Simulation summary

Q: What does r2SCAN+rVV10 give for 2H-MoSe2 (P63/mmc) with Re on 4.17% of the Mo sites (6.7×10²⁰ cm⁻³) (bulk layered crystal, periodic array of neutral dopants, at the undoped r2SCAN+rVV10 lattice, site symmetry -6m2) (remark: not checked against measurements)?
A: The average distance from Re to its nearest neighbors is 2.511 Å, the magnitude of the Re off-centring from the lattice site is 0.00 Å and the average distance from the original host atom to its nearest neighbors before substitution is 2.530 Å.